Calculated properties

crystal  symmetry  theory  remark  energy of formation [eV/atom]
hexagonal YSnGe  P63/mmc  OFR2  doubtful: it includes the strain energy of another functional's geometry  -0.4
tetragonal Zr5Ru4In  P4/mmm  DFT-r2SCAN  -  -0.6